Relaxed structures from a DFT study of the reaction O-H* + O-BH2* → (O)2BH* + H2 (later ligand exchange; following O-H* + BH3 → O-BH2* + H2; the grafted B is bonded to one O and one OH of the surface) on amorphous SiO2 with 4.1 OH per nm²

They can include metastable forms, forms that only their symmetry keeps from distorting, and reference structures, such as a clean host or a free molecule. Many lattices were held, and may come from another functional. Learned potentials proposed many of the starting structures, and made any amorphous part.

A slab (1 B, 13 H, 60 O and 29 Si atoms), relaxed in r2SCAN+rVV10 with the first 34 atoms held:
103
Lattice="12.0481 0 0 -0.1842 12.0409 0 0 0 25" pbc="T T F"
H 6.495 8.504 6
H 1.397 2.37 6.221
H 5.891 4.253 6.189
H 11.44 11.547 6.235
O 0.269 11.591 6.618
O 0.771 2.226 6.933
O 8.161 3.645 7.092
H 10.633 4.226 7.212
Si 6.606 3.958 7.436
Si 6.571 8.685 7.449
Si 0.771 0.764 7.654
O 7.192 10.182 7.744
H 2.94 4.14 7.884
Si 9.444 3.98 8.027
O 5.941 2.668 8.148
O 7.549 7.546 8.092
O 5.076 8.57 8.086
O 2.237 0.405 8.21
O 6.488 5.182 8.481
O 9.145 0.083 8.704
O 11.695 0.874 8.784
O 9.067 5.368 8.81
O 3.884 10.753 8.875
O 9.703 2.679 8.951
Si 7.654 6.183 8.968
Si 7.948 10.878 9.001
Si 3.326 0.06 9.347
Si 10.2 1.178 9.301
Si 4.285 9.267 9.312
O 8.806 9.659 9.647
O 2.968 8.441 9.835
O 6.863 11.426 10.101
O 5.329 9.28 10.562
O 2.308 11.819 10.685
Si 3.01 4.296 9.331
O 2.994 5.891 9.475
O 4.472 1.166 9.662
Si 5.363 2.52 9.667
O 4.384 3.754 9.987
O 1.808 3.577 10.148
O 7.332 6.414 10.542
Si 2.837 7.025 10.585
O 6.537 2.641 10.795
O 10.367 1.099 10.899
Si 9.198 9.484 11.216
O 1.398 6.797 11.302
O 10.689 9.994 11.485
O 11.741 3.286 11.561
O 4.124 7.038 11.589
Si 1.31 3.311 11.671
O 9.008 7.969 11.726
Si 7.115 11.505 11.708
O 9.061 3.195 11.763
Si 10.466 2.365 11.913
Si 4.957 8.408 11.914
O 7.996 0.874 11.985
Si 7.629 2.442 11.979
Si 7.66 7.097 11.96
Si 2.013 0.285 12.14
O 8.174 10.364 12.105
O 1.96 1.917 12.221
O 0.336 11.786 12.353
O 6.407 7.997 12.486
O 1.721 4.572 12.636
Si 1.182 6.109 12.767
Si 11.457 10.555 12.791
O 5.882 11.395 12.757
O 3.995 9.276 12.868
O 7.95 6.081 13.189
O 0.273 9.298 13.318
O 2.76 11.626 13.269
O 10.733 1.812 13.399
O 11.723 6.108 13.385
O 7.147 2.751 13.492
O 1.973 7.156 13.741
O 10.411 11.183 13.879
Si 3.367 10.288 13.969
Si 10.328 0.653 14.449
Si 1.172 8.444 14.371
Si 5.936 11.362 14.412
O 8.744 0.848 14.72
Si 8.181 6.525 14.734
Si 7.455 1.859 14.84
H 8.023 10.683 14.783
Si 11.301 6.47 14.941
O 2.287 9.492 14.886
O 7.124 10.356 14.915
O 4.56 10.734 14.948
O 6.231 0.814 15.007
O 9.732 6.843 14.964
H 9.382 3.818 15.124
H 7.168 8.588 15.093
O 7.199 7.637 15.317
O 0.124 7.775 15.414
O 7.747 5.219 15.697
O 11.216 0.752 15.793
O 11.626 5.257 15.951
O 7.621 2.825 16.101
B 8.599 3.867 16.064
H 10.89 4.673 16.169
H 11.2 1.562 16.308
H 7.029 5.39 16.321
H 9.111 4.104 17.136

A slab (1 B, 13 H, 60 O and 29 Si atoms), relaxed in r2SCAN+rVV10 with the first 34 atoms held:
103
Lattice="12.0481 0 0 -0.1842 12.0409 0 0 0 25" pbc="T T F"
H 6.495 8.504 6
H 1.397 2.37 6.221
H 5.891 4.253 6.189
H 11.44 11.547 6.235
O 0.269 11.591 6.618
O 0.771 2.226 6.933
O 8.161 3.645 7.092
H 10.633 4.226 7.212
Si 6.606 3.958 7.436
Si 6.571 8.685 7.449
Si 0.771 0.764 7.654
O 7.192 10.182 7.744
H 2.94 4.14 7.884
Si 9.444 3.98 8.027
O 5.941 2.668 8.148
O 7.549 7.546 8.092
O 5.076 8.57 8.086
O 2.237 0.405 8.21
O 6.488 5.182 8.481
O 9.145 0.083 8.704
O 11.695 0.874 8.784
O 9.067 5.368 8.81
O 3.884 10.753 8.875
O 9.703 2.679 8.951
Si 7.654 6.183 8.968
Si 7.948 10.878 9.001
Si 3.326 0.06 9.347
Si 10.2 1.178 9.301
Si 4.285 9.267 9.312
O 8.806 9.659 9.647
O 2.968 8.441 9.835
O 6.863 11.426 10.101
O 5.329 9.28 10.562
O 2.308 11.819 10.685
Si 3.012 4.295 9.33
O 2.995 5.891 9.472
O 4.472 1.166 9.662
Si 5.364 2.52 9.668
O 4.386 3.754 9.987
O 1.809 3.575 10.145
O 7.335 6.416 10.542
Si 2.838 7.024 10.582
O 6.536 2.64 10.799
O 10.367 1.1 10.899
Si 9.194 9.485 11.218
O 1.398 6.797 11.297
O 10.683 10.003 11.488
O 11.741 3.287 11.554
O 4.125 7.036 11.587
Si 1.31 3.311 11.668
O 9.008 7.972 11.73
Si 7.111 11.506 11.707
O 9.061 3.194 11.766
Si 10.468 2.368 11.911
Si 4.958 8.405 11.913
O 7.998 0.873 11.983
Si 7.629 2.44 11.983
Si 7.662 7.095 11.963
Si 2.012 0.286 12.139
O 8.168 10.363 12.108
O 1.959 1.916 12.22
O 0.334 11.788 12.355
O 6.406 7.994 12.488
O 1.721 4.572 12.631
Si 1.178 6.108 12.76
Si 11.454 10.559 12.793
O 5.875 11.399 12.751
O 3.992 9.271 12.868
O 7.957 6.076 13.188
O 0.268 9.3 13.317
O 2.758 11.623 13.269
O 10.742 1.815 13.395
O 11.717 6.112 13.371
O 7.152 2.743 13.499
O 1.969 7.155 13.736
O 10.415 11.185 13.893
Si 3.364 10.284 13.967
Si 10.331 0.67 14.448
Si 1.166 8.44 14.366
Si 5.933 11.356 14.406
O 8.744 0.828 14.712
Si 8.186 6.501 14.74
H 8.019 10.641 14.677
Si 7.46 1.848 14.846
Si 11.313 6.45 14.939
O 2.278 9.493 14.885
O 7.124 10.343 14.889
O 4.559 10.729 14.946
O 6.233 0.803 15.009
O 9.74 6.801 14.979
H 7.174 8.572 15.077
H 9.396 3.806 15.163
O 7.218 7.627 15.322
O 0.115 7.775 15.409
O 7.729 5.197 15.688
O 11.224 0.952 15.764
O 11.704 5.253 15.937
H 11.082 4.523 16.044
O 7.625 2.802 16.113
B 8.601 3.849 16.093
H 7.008 5.373 16.306
H 11.199 0.333 16.496
H 9.079 4.107 17.169

A slab (1 B, 13 H, 60 O and 29 Si atoms), relaxed in r2SCAN+rVV10 with the first 34 atoms held:
103
Lattice="12.0481 0 0 -0.1842 12.0409 0 0 0 25" pbc="T T F"
H 6.495 8.504 6
H 1.397 2.37 6.221
H 5.891 4.253 6.189
H 11.44 11.547 6.235
O 0.269 11.591 6.618
O 0.771 2.226 6.933
O 8.161 3.645 7.092
H 10.633 4.226 7.212
Si 6.606 3.958 7.436
Si 6.571 8.685 7.449
Si 0.771 0.764 7.654
O 7.192 10.182 7.744
H 2.94 4.14 7.884
Si 9.444 3.98 8.027
O 5.941 2.668 8.148
O 7.549 7.546 8.092
O 5.076 8.57 8.086
O 2.237 0.405 8.21
O 6.488 5.182 8.481
O 9.145 0.083 8.704
O 11.695 0.874 8.784
O 9.067 5.368 8.81
O 3.884 10.753 8.875
O 9.703 2.679 8.951
Si 7.654 6.183 8.968
Si 7.948 10.878 9.001
Si 3.326 0.06 9.347
Si 10.2 1.178 9.301
Si 4.285 9.267 9.312
O 8.806 9.659 9.647
O 2.968 8.441 9.835
O 6.863 11.426 10.101
O 5.329 9.28 10.562
O 2.308 11.819 10.685
Si 3.011 4.295 9.33
O 2.996 5.891 9.471
O 4.471 1.166 9.663
Si 5.364 2.52 9.667
O 4.384 3.753 9.987
O 1.808 3.576 10.146
O 7.336 6.416 10.543
Si 2.838 7.023 10.582
O 6.538 2.643 10.792
O 10.366 1.097 10.9
Si 9.193 9.488 11.219
O 1.397 6.795 11.294
O 10.68 10.012 11.493
O 11.742 3.28 11.56
O 4.124 7.036 11.587
Si 1.31 3.311 11.669
O 9.01 7.973 11.728
Si 7.109 11.505 11.709
O 9.063 3.191 11.768
Si 10.466 2.361 11.916
Si 4.958 8.404 11.912
O 7.991 0.875 11.985
Si 7.627 2.443 11.98
Si 7.663 7.097 11.963
Si 2.014 0.287 12.137
O 8.167 10.364 12.108
O 1.963 1.918 12.223
O 0.337 11.793 12.359
O 6.406 7.995 12.486
O 1.72 4.573 12.633
Si 1.176 6.11 12.759
Si 11.451 10.566 12.798
O 5.875 11.395 12.756
O 3.99 9.273 12.864
O 7.957 6.083 13.191
O 0.265 9.305 13.321
O 2.755 11.627 13.273
O 10.738 1.806 13.401
O 11.717 6.114 13.372
O 7.139 2.757 13.49
O 1.969 7.16 13.73
O 10.433 11.202 13.908
Si 3.365 10.283 13.964
Si 1.164 8.441 14.366
Si 5.927 11.37 14.412
Si 10.306 0.676 14.469
O 8.721 0.848 14.711
Si 8.184 6.521 14.741
Si 7.438 1.869 14.843
H 8.012 10.732 14.838
Si 11.309 6.452 14.939
O 2.278 9.494 14.882
O 7.119 10.374 14.923
O 4.554 10.732 14.946
O 6.21 0.824 15
O 9.739 6.813 14.979
H 7.195 8.605 15.083
H 9.37 3.826 15.154
O 7.221 7.655 15.312
O 0.121 7.769 15.41
O 7.716 5.225 15.695
O 11.031 0.913 15.891
O 11.685 5.243 15.932
H 11.954 0.688 16.013
O 7.596 2.828 16.106
B 8.579 3.869 16.089
H 11.025 4.554 16.077
H 7.017 5.418 16.333
H 9.063 4.119 17.165

A slab (1 B, 13 H, 60 O and 29 Si atoms), relaxed in r2SCAN+rVV10 with the first 34 atoms held:
103
Lattice="12.0481 0 0 -0.1842 12.0409 0 0 0 25" pbc="T T F"
H 6.495 8.504 6
H 1.397 2.37 6.221
H 5.891 4.253 6.189
H 11.44 11.547 6.236
O 0.269 11.59 6.618
O 0.771 2.226 6.933
O 8.161 3.645 7.092
H 10.634 4.226 7.212
Si 6.606 3.958 7.436
Si 6.571 8.685 7.449
Si 0.771 0.764 7.654
O 7.192 10.182 7.744
H 2.94 4.14 7.884
Si 9.444 3.98 8.027
O 5.941 2.668 8.148
O 7.549 7.546 8.092
O 5.076 8.57 8.086
O 2.237 0.405 8.21
O 6.488 5.182 8.481
O 9.145 0.083 8.704
O 11.695 0.874 8.784
O 9.067 5.368 8.81
O 3.884 10.753 8.875
O 9.703 2.679 8.951
Si 7.654 6.183 8.968
Si 7.948 10.878 9
Si 3.326 0.06 9.346
Si 10.2 1.178 9.301
Si 4.285 9.267 9.312
O 8.806 9.659 9.647
O 2.968 8.441 9.835
O 6.863 11.426 10.101
O 5.329 9.28 10.562
O 2.308 11.819 10.685
Si 3.01 4.296 9.331
O 2.992 5.891 9.477
O 4.472 1.166 9.662
Si 5.363 2.52 9.667
O 4.383 3.754 9.988
O 1.807 3.576 10.148
O 7.334 6.414 10.542
Si 2.837 7.025 10.586
O 6.537 2.641 10.795
O 10.37 1.101 10.899
Si 9.198 9.484 11.216
O 1.399 6.797 11.306
O 10.69 9.993 11.484
O 11.741 3.29 11.563
O 4.124 7.039 11.591
Si 1.31 3.312 11.671
O 9.01 7.969 11.726
Si 7.116 11.505 11.708
O 9.062 3.195 11.764
Si 10.467 2.367 11.914
Si 4.958 8.408 11.915
O 8 0.875 11.981
Si 7.63 2.441 11.978
Si 7.661 7.097 11.961
Si 2.013 0.285 12.139
O 8.174 10.363 12.105
O 1.957 1.916 12.222
O 0.337 11.784 12.354
O 6.407 7.997 12.486
O 1.725 4.571 12.637
Si 1.186 6.108 12.771
Si 11.459 10.552 12.79
O 5.885 11.399 12.759
O 3.997 9.278 12.869
O 7.954 6.083 13.191
O 0.275 9.295 13.316
O 2.761 11.628 13.269
O 10.737 1.809 13.398
O 11.729 6.103 13.395
O 7.146 2.747 13.491
O 1.978 7.157 13.744
O 10.412 11.178 13.878
Si 3.369 10.291 13.968
Si 10.332 0.65 14.446
Si 1.175 8.445 14.372
Si 5.938 11.364 14.414
O 8.748 0.843 14.715
Si 8.185 6.529 14.736
Si 7.462 1.857 14.839
H 8.024 10.676 14.779
Si 11.304 6.471 14.948
O 2.288 9.496 14.886
O 7.123 10.354 14.915
O 4.561 10.739 14.949
O 6.237 0.814 15.013
O 9.736 6.85 14.967
H 9.374 3.82 15.073
H 7.166 8.588 15.094
O 7.201 7.637 15.321
O 0.128 7.777 15.416
O 7.76 5.221 15.7
O 11.22 0.749 15.789
B 8.616 3.866 16.032
O 11.622 5.259 15.962
O 7.637 2.826 16.097
H 10.876 4.706 16.226
H 11.24 1.575 16.278
H 7.037 5.378 16.321
H 9.162 4.095 17.092

A slab (1 B, 13 H, 60 O and 29 Si atoms), relaxed in r2SCAN+rVV10 with the first 34 atoms held:
103
Lattice="12.0481 0 0 -0.1842 12.0409 0 0 0 25" pbc="T T F"
H 6.495 8.504 6
H 1.397 2.37 6.221
H 5.891 4.253 6.189
H 11.44 11.547 6.236
O 0.269 11.59 6.618
O 0.771 2.226 6.933
O 8.161 3.645 7.092
H 10.634 4.226 7.212
Si 6.606 3.958 7.436
Si 6.571 8.685 7.449
Si 0.771 0.764 7.654
O 7.192 10.182 7.744
H 2.94 4.14 7.884
Si 9.444 3.98 8.027
O 5.941 2.668 8.148
O 7.549 7.546 8.092
O 5.076 8.57 8.086
O 2.237 0.405 8.21
O 6.488 5.182 8.481
O 9.145 0.083 8.704
O 11.695 0.874 8.784
O 9.067 5.368 8.81
O 3.884 10.753 8.875
O 9.703 2.679 8.951
Si 7.654 6.183 8.968
Si 7.948 10.878 9
Si 3.326 0.06 9.346
Si 10.2 1.178 9.301
Si 4.285 9.267 9.312
O 8.806 9.659 9.647
O 2.968 8.441 9.835
O 6.863 11.426 10.101
O 5.329 9.28 10.562
O 2.308 11.819 10.685
Si 3.018 4.294 9.33
O 3.014 5.891 9.462
O 4.472 1.164 9.661
Si 5.368 2.515 9.669
O 4.386 3.748 9.991
O 1.809 3.593 10.157
O 7.319 6.417 10.536
Si 2.853 7.02 10.573
O 6.541 2.624 10.795
O 10.363 1.093 10.901
Si 9.191 9.474 11.218
O 1.408 6.786 11.28
O 10.68 9.99 11.502
O 11.735 3.277 11.561
O 4.13 7.034 11.585
Si 1.304 3.309 11.672
O 8.998 7.959 11.717
Si 7.109 11.499 11.707
O 9.055 3.182 11.775
Si 10.46 2.356 11.92
Si 4.959 8.406 11.915
O 7.986 0.865 12.017
Si 7.619 2.435 11.997
Si 7.649 7.085 11.962
Si 2.012 0.281 12.141
O 8.17 10.358 12.107
O 1.955 1.914 12.221
O 0.336 11.78 12.362
O 6.405 7.997 12.494
O 1.7 4.57 12.651
Si 1.185 6.118 12.746
O 5.869 11.363 12.739
Si 11.434 10.569 12.808
O 3.977 9.268 12.858
O 7.932 6.051 13.172
O 2.761 11.625 13.271
O 10.733 1.814 13.41
O 11.719 6.131 13.354
O 0.236 9.307 13.358
O 7.126 2.763 13.499
O 1.97 7.167 13.721
O 10.385 11.219 13.88
Si 3.374 10.287 13.965
Si 1.179 8.452 14.37
Si 5.947 11.329 14.395
Si 10.298 0.683 14.48
H 8.012 10.476 14.552
Si 8.217 6.486 14.718
O 8.737 0.924 14.794
Si 11.201 6.597 14.841
O 9.7 7.156 14.769
Si 7.408 1.887 14.866
O 2.29 9.495 14.885
O 7.12 10.301 14.877
O 4.569 10.713 14.944
O 6.226 0.782 14.973
H 7.032 8.373 15.163
O 7.116 7.429 15.38
O 0.153 7.75 15.424
H 6.134 4.545 15.634
O 8.328 5.103 15.623
O 11.199 0.833 15.816
O 11.099 5.311 15.847
H 11.87 4.762 16.01
H 9.214 4.918 15.99
O 7.512 2.836 16.131
B 7.055 4.182 16.322
H 10.765 1.132 16.617
H 7.071 4.534 17.47

A slab (1 B, 13 H, 60 O and 29 Si atoms), relaxed in r2SCAN+rVV10 with the first 34 atoms held:
103
Lattice="12.0481 0 0 -0.1842 12.0409 0 0 0 25" pbc="T T F"
H 6.495 8.504 6
H 1.397 2.37 6.221
H 5.891 4.253 6.189
H 11.44 11.547 6.236
O 0.269 11.59 6.618
O 0.771 2.226 6.933
O 8.161 3.645 7.092
H 10.634 4.226 7.212
Si 6.606 3.958 7.436
Si 6.571 8.685 7.449
Si 0.771 0.764 7.654
O 7.192 10.182 7.744
H 2.94 4.14 7.884
Si 9.444 3.98 8.027
O 5.941 2.668 8.148
O 7.549 7.546 8.092
O 5.076 8.57 8.086
O 2.237 0.405 8.21
O 6.488 5.182 8.481
O 9.145 0.083 8.704
O 11.695 0.874 8.784
O 9.067 5.368 8.81
O 3.884 10.753 8.875
O 9.703 2.679 8.951
Si 7.654 6.183 8.968
Si 7.948 10.878 9
Si 3.326 0.06 9.346
Si 10.2 1.178 9.301
Si 4.285 9.267 9.312
O 8.806 9.659 9.647
O 2.968 8.441 9.835
O 6.863 11.426 10.101
O 5.329 9.28 10.562
O 2.308 11.819 10.685
Si 3.018 4.295 9.328
O 3.012 5.891 9.46
O 4.472 1.163 9.659
Si 5.365 2.515 9.668
O 4.389 3.75 9.99
O 1.811 3.581 10.144
O 7.323 6.435 10.53
Si 2.85 7.02 10.573
O 6.532 2.612 10.806
O 10.345 1.092 10.902
Si 9.199 9.478 11.214
O 1.404 6.788 11.275
O 11.732 3.274 11.532
O 10.68 10.017 11.486
O 4.136 7.027 11.578
Si 1.302 3.307 11.661
O 9.015 7.966 11.721
Si 7.104 11.488 11.706
O 9.041 3.178 11.773
Si 10.456 2.364 11.91
Si 4.966 8.398 11.913
Si 7.612 2.428 12.004
Si 7.667 7.087 11.961
Si 2.012 0.284 12.141
O 7.969 0.854 12.052
O 8.171 10.354 12.106
O 1.958 1.918 12.217
O 0.33 11.801 12.368
O 6.413 7.99 12.496
O 1.699 4.571 12.629
Si 1.165 6.112 12.738
O 5.859 11.327 12.726
Si 11.424 10.589 12.801
O 3.978 9.254 12.857
O 7.969 6.024 13.126
O 11.696 6.121 13.331
O 0.224 9.326 13.344
O 2.763 11.617 13.265
O 10.73 1.834 13.4
O 7.118 2.752 13.515
O 1.939 7.169 13.717
O 10.355 11.231 13.864
Si 3.366 10.272 13.96
Si 1.147 8.457 14.359
H 7.997 10.355 14.426
Si 5.955 11.268 14.378
Si 10.339 0.699 14.48
Si 8.221 6.279 14.72
O 7.133 10.244 14.845
O 8.801 1.019 14.875
Si 7.407 1.855 14.857
Si 11.274 6.49 14.88
O 9.719 6.872 14.899
O 2.273 9.489 14.876
O 4.567 10.69 14.942
O 6.268 0.72 14.957
H 7.085 8.2 15.192
O 8.139 4.824 15.409
O 7.139 7.255 15.397
O 0.107 7.775 15.407
O 11.315 0.751 15.765
O 11.591 5.206 15.827
O 7.278 2.793 16.167
H 11.313 1.551 16.297
B 7.479 4.125 16.363
H 0.065 5.377 16.614
H 10.367 3.406 17.211
H 7.089 4.632 17.369
H 10.119 2.889 17.69

A slab (1 B, 11 H, 60 O and 29 Si atoms), relaxed in r2SCAN+rVV10 with the first 34 atoms held:
101
Lattice="12.0481 0 0 -0.1842 12.0409 0 0 0 25" pbc="T T F"
H 6.495 8.504 6
H 1.397 2.37 6.221
H 5.891 4.253 6.189
H 11.44 11.547 6.236
O 0.269 11.59 6.618
O 0.771 2.226 6.933
O 8.161 3.645 7.092
H 10.634 4.226 7.212
Si 6.606 3.958 7.436
Si 6.571 8.685 7.449
Si 0.771 0.764 7.654
O 7.192 10.182 7.744
H 2.94 4.14 7.884
Si 9.444 3.98 8.027
O 5.941 2.668 8.148
O 7.549 7.546 8.092
O 5.076 8.57 8.086
O 2.237 0.405 8.21
O 6.488 5.182 8.481
O 9.145 0.083 8.704
O 11.695 0.874 8.784
O 9.067 5.368 8.81
O 3.884 10.753 8.875
O 9.703 2.679 8.951
Si 7.654 6.183 8.968
Si 7.948 10.878 9
Si 3.326 0.06 9.346
Si 10.2 1.178 9.301
Si 4.285 9.267 9.312
O 8.806 9.659 9.647
O 2.968 8.441 9.835
O 6.863 11.426 10.101
O 5.329 9.28 10.562
O 2.308 11.819 10.685
Si 3.017 4.294 9.329
O 3.004 5.889 9.466
O 4.471 1.164 9.66
Si 5.365 2.515 9.669
O 4.39 3.752 9.99
O 1.813 3.575 10.145
O 7.322 6.434 10.53
Si 2.848 7.021 10.577
O 6.53 2.614 10.809
O 10.348 1.095 10.902
Si 9.198 9.479 11.214
O 1.403 6.792 11.283
O 11.734 3.28 11.536
O 10.679 10.015 11.493
O 4.134 7.029 11.581
Si 1.304 3.307 11.663
O 9.014 7.966 11.721
Si 7.105 11.489 11.706
O 9.042 3.182 11.768
Si 10.456 2.37 11.906
Si 4.965 8.399 11.914
Si 7.614 2.429 12.004
Si 7.667 7.088 11.96
Si 2.01 0.28 12.143
O 7.972 0.856 12.051
O 8.171 10.355 12.106
O 1.955 1.914 12.221
O 0.329 11.796 12.373
O 6.413 7.991 12.496
O 1.707 4.57 12.63
Si 1.169 6.11 12.744
O 5.86 11.331 12.729
Si 11.424 10.583 12.809
O 3.979 9.253 12.863
O 7.969 6.027 13.127
O 11.698 6.107 13.332
O 2.759 11.613 13.268
O 10.728 1.841 13.397
O 0.224 9.322 13.352
O 7.131 2.753 13.518
O 1.938 7.165 13.726
O 10.357 11.229 13.875
Si 3.363 10.27 13.965
Si 1.144 8.45 14.371
Si 5.955 11.271 14.381
Si 10.347 0.703 14.476
H 8.004 10.372 14.46
Si 8.219 6.29 14.72
O 8.809 1.008 14.875
Si 7.419 1.853 14.859
Si 11.262 6.483 14.872
O 9.713 6.899 14.899
O 2.271 9.486 14.883
O 7.129 10.245 14.851
O 4.565 10.695 14.944
O 6.274 0.724 14.96
H 7.079 8.206 15.191
O 8.149 4.837 15.415
O 7.131 7.261 15.395
O 0.098 7.763 15.409
O 11.338 0.778 15.75
O 11.577 5.167 15.774
H 11.483 1.636 16.155
O 7.306 2.794 16.169
B 7.484 4.13 16.36
H 11.65 5.298 16.722
H 7.076 4.635 17.361

A slab (1 B, 11 H, 60 O and 29 Si atoms), relaxed in r2SCAN+rVV10 with the first 34 atoms held:
101
Lattice="12.0481 0 0 -0.1842 12.0409 0 0 0 25" pbc="T T F"
H 6.495 8.504 6
H 1.397 2.37 6.221
H 5.891 4.253 6.189
H 11.44 11.547 6.236
O 0.269 11.59 6.618
O 0.771 2.226 6.933
O 8.161 3.645 7.092
H 10.634 4.226 7.212
Si 6.606 3.958 7.436
Si 6.571 8.685 7.449
Si 0.771 0.764 7.654
O 7.192 10.182 7.744
H 2.94 4.14 7.884
Si 9.444 3.98 8.027
O 5.941 2.668 8.148
O 7.549 7.546 8.092
O 5.076 8.57 8.086
O 2.237 0.405 8.21
O 6.488 5.182 8.481
O 9.145 0.083 8.704
O 11.695 0.874 8.784
O 9.067 5.368 8.81
O 3.884 10.753 8.875
O 9.703 2.679 8.951
Si 7.654 6.183 8.968
Si 7.948 10.878 9
Si 3.326 0.06 9.346
Si 10.2 1.178 9.301
Si 4.285 9.267 9.312
O 8.806 9.659 9.647
O 2.968 8.441 9.835
O 6.863 11.426 10.101
O 5.329 9.28 10.562
O 2.308 11.819 10.685
Si 3.018 4.294 9.329
O 3.006 5.89 9.465
O 4.472 1.164 9.66
Si 5.365 2.515 9.669
O 4.39 3.752 9.99
O 1.814 3.575 10.145
O 7.321 6.434 10.53
Si 2.849 7.021 10.577
O 6.531 2.614 10.809
O 10.348 1.095 10.902
Si 9.199 9.478 11.214
O 1.404 6.789 11.283
O 11.734 3.279 11.535
O 10.68 10.012 11.493
O 4.134 7.029 11.58
Si 1.304 3.306 11.663
O 9.013 7.966 11.72
Si 7.105 11.489 11.706
O 9.042 3.182 11.769
Si 10.457 2.369 11.906
Si 4.965 8.4 11.914
Si 7.614 2.43 12.003
Si 7.665 7.089 11.96
Si 2.01 0.279 12.143
O 7.971 0.856 12.05
O 8.172 10.355 12.106
O 1.954 1.913 12.221
O 0.329 11.793 12.372
O 6.413 7.992 12.496
O 1.708 4.568 12.631
Si 1.171 6.108 12.744
O 5.861 11.331 12.73
Si 11.425 10.58 12.809
O 3.979 9.254 12.862
O 7.966 6.026 13.126
O 11.701 6.104 13.335
O 2.759 11.614 13.269
O 10.729 1.838 13.397
O 0.223 9.318 13.354
O 7.13 2.753 13.518
O 1.94 7.164 13.726
O 10.356 11.226 13.874
Si 3.362 10.27 13.965
Si 1.144 8.447 14.372
Si 5.954 11.272 14.382
Si 10.347 0.7 14.474
H 8.005 10.377 14.463
Si 8.218 6.288 14.718
O 8.807 1.004 14.872
Si 7.419 1.852 14.858
Si 11.263 6.479 14.873
O 9.713 6.895 14.896
O 2.271 9.486 14.882
O 7.131 10.249 14.855
O 4.565 10.695 14.944
O 6.271 0.725 14.961
H 7.082 8.206 15.194
O 8.145 4.834 15.41
O 7.133 7.26 15.396
O 0.099 7.759 15.411
O 11.335 0.774 15.75
O 11.57 5.165 15.778
H 11.491 1.634 16.147
O 7.312 2.791 16.17
B 7.51 4.122 16.37
H 11.618 5.291 16.728
H 7.144 4.617 17.392

A slab (1 B, 11 H, 60 O and 29 Si atoms), relaxed in r2SCAN+rVV10 with the first 34 atoms held:
101
Lattice="12.0481 0 0 -0.1842 12.0409 0 0 0 25" pbc="T T F"
H 6.495 8.504 6
H 1.397 2.37 6.221
H 5.891 4.253 6.189
H 11.44 11.547 6.236
O 0.269 11.59 6.618
O 0.771 2.226 6.933
O 8.161 3.645 7.092
H 10.634 4.226 7.212
Si 6.606 3.958 7.436
Si 6.571 8.685 7.449
Si 0.771 0.764 7.654
O 7.192 10.182 7.744
H 2.94 4.14 7.884
Si 9.444 3.98 8.027
O 5.941 2.668 8.148
O 7.549 7.546 8.092
O 5.076 8.57 8.086
O 2.237 0.405 8.21
O 6.488 5.182 8.481
O 9.145 0.083 8.704
O 11.695 0.874 8.784
O 9.067 5.368 8.81
O 3.884 10.753 8.875
O 9.703 2.679 8.951
Si 7.654 6.183 8.968
Si 7.948 10.878 9
Si 3.326 0.06 9.346
Si 10.2 1.178 9.301
Si 4.285 9.267 9.312
O 8.806 9.659 9.647
O 2.968 8.441 9.835
O 6.863 11.426 10.101
O 5.329 9.28 10.562
O 2.308 11.819 10.685
Si 3.018 4.294 9.327
O 3.015 5.891 9.457
O 4.472 1.163 9.659
Si 5.365 2.514 9.667
O 4.386 3.748 9.992
O 1.807 3.588 10.144
O 7.307 6.438 10.528
Si 2.847 7.019 10.569
O 6.534 2.619 10.799
O 10.344 1.094 10.904
Si 9.199 9.477 11.214
O 1.4 6.786 11.267
O 11.729 3.282 11.536
O 10.682 10.005 11.492
O 4.128 7.028 11.581
Si 1.299 3.311 11.66
O 9.008 7.959 11.716
Si 7.103 11.474 11.718
O 9.039 3.175 11.778
Si 10.456 2.365 11.913
Si 4.954 8.403 11.909
Si 7.606 2.427 12.002
Si 7.658 7.094 11.953
Si 2.003 0.285 12.137
O 7.95 0.853 12.061
O 8.17 10.343 12.095
O 1.953 1.919 12.213
O 0.324 11.798 12.353
O 6.394 7.977 12.51
O 1.7 4.573 12.632
Si 1.166 6.116 12.733
O 5.867 11.29 12.75
Si 11.414 10.594 12.807
O 3.967 9.248 12.864
O 7.956 6.016 13.115
O 11.698 6.123 13.326
O 2.749 11.62 13.266
O 10.74 1.854 13.409
O 0.216 9.336 13.366
O 7.103 2.777 13.504
O 1.941 7.176 13.708
O 10.364 11.253 13.869
Si 3.357 10.28 13.96
Si 1.142 8.455 14.365
Si 5.965 11.272 14.41
Si 10.318 0.716 14.477
Si 8.264 6.279 14.69
Si 7.386 1.87 14.845
O 6.242 0.746 14.941
O 8.79 1.067 14.866
Si 11.291 6.474 14.888
O 9.735 6.886 14.896
O 2.268 9.491 14.882
H 7.252 9.463 14.929
O 4.555 10.693 14.943
O 7.213 10.429 14.965
H 6.317 7.255 15.22
O 7.261 7.411 15.31
O 8.16 4.84 15.407
O 0.117 7.756 15.414
H 11.346 4.35 15.651
O 11.294 0.943 15.751
O 11.632 5.24 15.871
O 7.24 2.824 16.148
B 7.425 4.153 16.325
H 11.353 0.252 16.414
H 6.948 4.698 17.274
